Simulation summary

DFT-PBEsol predicts that the (100) SrRuRhSi2 surface [I-4m2] (4.2 Å thick) has a work function Φ of 3.8 eV.